Computed values

compound, space group, case, functional, computed bandgap energy [eV]
WMoS3Te, P3m1, biaxially strained by -4.5% in the (0001) plane, HSE06@PBE, 0.9